harmonic transition-state theory on r2SCAN+rVV10//rev-vdW-DF2 gives the surface reaction CH3NC(CH3)N* + O* ⟶ CH3C(N)NCH2* + OH* on the Cu(111) slab (remark: the same calculation in rev-vdW-DF2 missed its lab check on barriers) a log10 of the forward rate constant in site⁻¹ s⁻¹ at 200 °C and unit coverages of 4.6, a log10 of the forward rate constant in site⁻¹ s⁻¹ at 300 °C and unit coverages of 5.9, a log10 of the forward rate constant in site⁻¹ s⁻¹ at 400 °C and unit coverages of 6.9 and a log10 of the reverse rate constant in s⁻¹ at 300 °C, per site at unit coverages of 7.3.
PBEsol predicts that Heusler Rh2CuSn (remark: not checked against measurements) has a squared Drude plasma energy of 25.0 eV².